Q: What does DFT (PBEsol) give for a perovskite SrZrO₃/BaZrO₃ (111) superlattice (stress-free P1̄ phase, 2/2 cation-plane repeat, referred to the pseudocubic cell with a ≤ b ≤ c) (remark: not checked against measurements; its symmetry isn't settled)?
A: The unit-cell dimension a is 4.119 Å, the unit-cell edge length b is 4.144 Å, the c-axis length is 4.145 Å, the formula-unit volume is 70.76 Å^3, the average bond angle at the anions bridging octahedra is 162.6 degrees and the maximum deviation of the cell angles from 90° is 0.2 degrees.

Task: estimate the PBE0-D3(BJ)//ωB97X-D3(BJ) result for the complex of Mo(CH₃)F₅ with In(CH₃)₂F formed when MoF₆ and In(CH₃)₃ exchange ligands in the gas phase (spin multiplicity 1) (remark: not checked against measurements).
Answer: H(298 K) − ΣH(free reactants, 298 K) -112.9 kJ/mol

Q: What does HSE06 + one-dimensional multiphonon theory give for the V_Ga–Zr_Ga pair in β-Ga₂O₃ (at Ga sites with 4 O neighbors (average 1.84 Å) and 4 O neighbors (average 1.84 Å), spin moment 1 μB in the -1 charge state and 0 μB in the -2 charge state, with the -1 charge state in a metastable structure) (remark: it has rearranged away from the named sites; one charge is never the lowest (negative U); the carrier changes its orbital on the way; such values missed their lab check badly, and real capture can be far faster)?
A: The direct multiphonon electron capture cross-section at 300 K, charge state -1 is 6.9e-21 cm², the direct multiphonon electron capture cross-section at 150 K, charge state -1 is 2.6e-22 cm², the direct multiphonon electron capture cross-section at 450 K, charge state -1 is 6.9e-20 cm², the C_n (300 K, direct multiphonon capture, defect charge q = -1 before capture) is 1.5e-13 cm³/s and the thermal activation energy of σ_n near 300 K, electron capture at q = -1 is 0.14 eV.

Q: What does B2GP-PLYP-D3(BJ)//ωB97X-D3(BJ) give for the gas-phase dissociation Cr(CO)5(OH2) → Cr(CO)4(OH2) + CO (remark: not checked against measurements)?
A: The ΔE_diss(0 K) is 1.48 eV.

Q: What does PBEsol ΔSCF on r2SCAN+rVV10 geometries give for a C atom (bonded to 3 H and C; C-C 1.51 Å; one of 6 alike) of intact adsorbed Ti(OiPr)4 on pristine Cu(111) (coverage 0.67 × 10¹⁴ cm⁻²) (remark: its lab check passed, but had no case like this; the hole is probably overscreened in this small cell)?
A: The C 1s BE (vs. E_F, one-point calibration to experiment) is 285.16 eV.

Q: What does transition-state theory with Eckart tunneling on PW6B95-D3(BJ)//ωB97X-D3(BJ) give for the vapor-phase conversion of TaHI₄ and AlH₃ into TaH₂I₃ and AlH₂I by exchange of ligands (remark: not checked against measurements; in ωB97M-V at 300 °C it's limited by collisions, so only an upper bound; overstated, as the saddle lies below the reactants)?
A: The log10(k_∞/cm³ molecule⁻¹ s⁻¹) at 100 °C is -9.4, the log10(k_∞/cm³ molecule⁻¹ s⁻¹) at 200 °C is -9.3, the log10(k_∞/cm³ molecule⁻¹ s⁻¹) at 300 °C is -9.3 and the log10(k_∞/cm³ molecule⁻¹ s⁻¹) at 400 °C is -9.3.

Q: What does r2SCAN+rVV10 give for a shorted capacitor of polar (Pca21) HfO2 (001) between Zr-ended ZrB2(0001) electrodes (8 cation planes thick, AlB2-type ZrB2 strained to fit the film, abrupt single-domain model, polarization counted from cubic fluorite) (remark: not checked against measurements)?
A: The second in-plane principal strain ε_2 of the electrode lattice-matched to the film (tension positive) is -5.0 % and the maximum principal strain of the electrode matched to the film (tensile positive) is -4.8 %.

Q: What does r2SCAN+rVV10 + harmonic transition-state theory on rescaled r2SCAN geometries and vibrations give for Clᵢ diffusion in trigonal Nb₂N (space group P3̄1m) (ground state Cl_N with the N atom pushed out, fast direction lying in (001), p(HCl) = p(H₂) = 1 bar, infinite dilution, compound formation suppressed) (remark: not checked against measurements; the lowest interstitial has a host atom off its site, which may take a high barrier to reach; in the undisturbed crystal it would dissolve less, bind to vacancies more strongly and perhaps move faster; the small cell strains the saddle, raising its energy; reaching this path from the most stable site may cost more)?
A: The log10 permeability in atoms/(m·s) at 100 °C is -57.4, the log10 permeability in atoms/(m·s) at 400 °C is -24.6 and the log10 permeability in atoms/(m·s) at 800 °C is -9.3.

Q: What does ωB97M-V/C-PCM//B3LYP-D4 give for the conversion of HCl and Cd(OH)(SeH)(H₂O)₂ to CdCl(OH)(H₂O)₂ and SeH₂ in an aqueous medium (un-ionized molecules at 1 M in pure water, without explicit solvation) (remark: checked against only a few measurements)?
A: The ΔG of reaction (25 °C) is -25.1 kJ/mol.

Q: What does DFT (PBEsol) give for m-phase Hf₀.₅Zr₀.₅O₂ (P21/c) containing strontium at 6.25% and tungsten at 6.25% of all cations (fully relaxed, single Hf₁₄Zr₁₄Sr₂W₂O₆₄ SQS) (remark: not checked against measurements)?
A: The E − E_Pca2_1 is -37.1 meV per formula unit.

Task: estimate the ωB97M-V/SMD//B3LYP-D4 result for the second intermediate in the aqueous cleavage of the Ga-O bond of Ga(OH)F(H₂O)-OGa(OH)₂(H₂O) (a cluster model of Ga₂O₃) by HF with H₃O⁺ (3 further explicit waters, etchant at 1 mol/L, its parts already together, a path on which the metal first binds the new group; at this point: with the bond whole and a new group other than water on the metal).
Answer: WBI of the Ga–O bond to the leaving group 0.21, intrinsic atomic orbital partial charge on the central gallium atom 1.40 e and q_IAO(leaving O) -0.64 e

Task: estimate the HSE06 on r2SCAN+rVV10 geometries result for polar orthorhombic (Pca21) ZrO2 with N on 3.12% of the anion sites and compensating vacancies on 1.56% of the O sites (clamped to the polar phase's (001) plane at -2% biaxial strain, in its own lowest orientation, Zr32O61N2 cell) (remark: not checked against measurements).
Answer: highest occupied level relative to that of the polar Pca2_1 film, aligned at the anions -0.02 eV and CBO with respect to the polar Pca21 film, aligned at the anions -0.05 eV

Q: What does HSE06 (partly with r2SCAN force constants) + T-matrix and Boltzmann transport give for the Bᵢ defect in wurtzite BeO (+3 charge state, excluding phonon scattering by free carriers, isotropic average) (remark: the same calculation in r2SCAN missed its lab check on dopants that give free carriers; the defect's scattering is probably a little low)?
A: The lattice heat conductivity for 1 × 10¹⁷ defects per cubic centimetre at 300 K is 382 W/mK, the lattice component of the thermal conductivity at 300 K with 1 × 10¹⁸ defects per cm³ is 374 W/mK, the lattice thermal conductivity (LTC) with 1 × 10^19 defects/cm^3 at T = 300 K is 315 W/mK, the lattice thermal conductivity at 300 K for a defect concentration of 1 × 10²⁰ cm⁻³ is 156 W/mK and the lattice thermal conductivity κ_L (300 K, 1e21 defects/cm³) is 59.1 W/mK.

Task: estimate the LAK on r2SCAN geometries result for a Zn atom (bonded to 4 O; 3.62 Å from the defect) at an O vacancy holding one H (charge -1; as H on metal; the missing O was bonded to 1 In, 1 Ga and 1 Zn; nearest metals Ga at 1.8 Å, Zn at 1.9 Å, Zn at 2.5 Å, In at 2.7 Å and Ga at 3.6 Å) in amorphous InGaZnO_x (In/Ga/Zn molar ratio 2/1/2) (remark: such values missed their lab check; a learned potential made the glass; it may ionize in a larger cell; metals trap two of the electrons, and in HSE06 such forms are almost never as stable as charge +1).
Answer: C_Q(⁶⁷Zn) 20.1 MHz

Task: estimate the DFT (PBEsol) result for a lone Pt adatom on stepped Al(111) at the B step (triangular microfacet) (remark: the same calculation in r2SCAN+rVV10 missed its lab check on barriers; the adatom is metastable, as it's lower once it enters or rearranges the surface).
Answer: diffusion barrier for hops on the terrace above the step 0.139 eV, migration barrier along the step bottom, by hopping 0.504 eV, step-descent barrier by hopping, from the upper step edge 0.623 eV, Ehrlich–Schwöbel barrier via hopping (saddle-point energy at the step minus that on the terrace) 0.521 eV, E_a for step descent by exchange (initial state at the upper step edge) 0.032 eV and Ehrlich–Schwoebel barrier for exchange (step-descent saddle energy minus terrace saddle energy) -0.070 eV

Q: What does hybrid DFT (HSE06) give for the nitrogen vacancy with an added hydrogen atom near the interface of Si₃N₄ deposited on the polar faces of GaN (Ga-face (0001) GaN/a-Si₃N₄ interface 1, 5.1 Å into the Si₃N₄) (remark: one site in one model; the passivant doesn't stay bonded at the defect; its rebonding leaves an atom further out short of a bond; its depth differs with its charge; this method missed its lab check)?
A: The isotropic 29Si hyperfine parameter at the most spin-polarized atom in charge state +1 is -477.0 MHz.

Q: What does hybrid DFT (HSE06) give for Ca on Ga's site in wurtzite GaN (space group P63mc) (charge +1, spin 1, about Cs symmetry, nucleus: Ga with 4 N at 1.92 to 1.96 Å, 1.96 Å from the atom with the most spin, mean of 4 alike) (remark: the isotropic part lacks core polarization)?
A: The ⁶⁹Ga principal hyperfine coupling constant (smallest in magnitude) is -48.7 MHz, the intermediate-magnitude principal value of the ⁶⁹Ga hyperfine tensor is -51.1 MHz and the gallium-69 hyperfine parameter along the principal axis of strongest coupling is -52.2 MHz.

Q: What does DFT (PBEsol) give for an α-In2Se3-type monolayer of In2SSe2 (Se-In-S-In-Se from the bottom) (in a form with sixfold metals and the middle anion off-centre, on its own relaxed lattice) (remark: not checked against measurements)?
A: The energy relative to the polar phase is 22.67 meV per 5-atom cell.

Q: What does RPBE//r2SCAN+rVV10 give for the reaction O-GaMe2* + iPrOH → O-GaMe(OiPr)* + CH4 (co-reactant's ligand exchange; following O-H* + GaMe3 → O-GaMe2* + CH4; the grafted Ga is bonded to one O and one OH of the surface) on hydroxylated α-cristobalite SiO₂(101) (single silanols, 4.9 OH/nm²) (cell area 1.63 nm²) (remark: r2SCAN+rVV10 missed its lab check on barriers)?
A: The activation energy from the adsorbed state is 1.15 eV, the transition state energy E_TS referenced to the non-interacting reactants is 0.91 eV and the ΔE‡_rev (adsorbed products → TS) is 1.37 eV.

Q: What does DFT (r2SCAN) give for ordinary Ge–Ge bond in the vicinity of the Ge(001)/GeO₂ interface (1.1 Å into the Ge from interface 1, total charge 0, reaction: Ge-Ge + HCl → Ge-Cl + H-Ge) (remark: one path at one site in one model; may include a change elsewhere in the stack; an end point may not be fully relaxed; the path dips below its end; not checked against measurements)?
A: The reverse activation energy is 0.54 eV and the ΔE_rxn is 1.30 eV.

Q: What does r2SCAN+rVV10 give for 4H-SiC(0001̄) with each top C singly capped by H, 9.2 H per nm² of which are replaced by F (0.98 nm² supercell) (remark: a rebuilt layer, which a real surface needn't reach; on the hexagonally stacked one of this polytype's two terraces; this coverage is unstable against its neighbours, or a lower structure was missed; this method missed its lab check on level shifts)?
A: The highest occupied energy level in the top half of the slab with respect to vacuum is -6.63 eV and the lowest unoccupied state in the upper half of the slab, referenced to the vacuum level is -4.88 eV.

Q: What does r2SCAN on HSE06 geometries give for Ga on Zr's site next to Ti on Zr's site in monoclinic ZrO2 (space group P21/c) (charge 0, spin 1/2, about C1 symmetry, nucleus: Ga with 4 O at 1.90 to 1.99 Å, part of the defect, 2.61 Å from the atom with the most spin) (remark: a lower, rearranged state exists; the isotropic part lacks core polarization; in a test radical the isotropic part was over 25% off the all-electron value)?
A: The Fermi contact term for ⁶⁹Ga is -39.1 MHz and the axial hyperfine coupling constant b of ⁶⁹Ga (with A∥ = a + 2b) is 0.50 MHz.

Q: What does HSE06-D3(BJ)//r2SCAN+rVV10 give for the etch step *Al + *OH + HCl(g) → *Al-Cl + H2O(g) (HCl turning OH into H2O; once the site has reacted with 1 HCl) on adsorbate-free (11̄02) surface of alpha-phase Al₂O₃ (cell area 1.22 nm²) (remark: not checked against measurements; includes a rearrangement after desorption)?
A: The desorption energy of the gas-phase product is 1.26 eV.

Q: What does TASK on r2SCAN geometries give for InGaZnO₄:Re (R3m, 11.1% substitution on the Zn site, [Re] = 1.4×10²¹ cm⁻³) (crystal with separate Ga and Zn layers, periodic neutral impurities, cell held at the host r2SCAN lattice, point group 1 at the dopant, SOC neglected) (remark: not checked against measurements; another form is close in energy, and other methods may prefer it)?
A: The band centre of the minority-spin Re d states in the conduction band above the VBM is 5.18 eV, the lower band edge of the minority-spin Re d states inside the conduction band, above E_V is 4.75 eV, the top of the minority-spin-channel Re d band inside the conduction band, referenced to the VBM is 5.86 eV, the minority-spin Re d-level occupancy in the CB is 0.0 % and the Re site projection of the spin-minority Re d-derived conduction-band state is 65 %.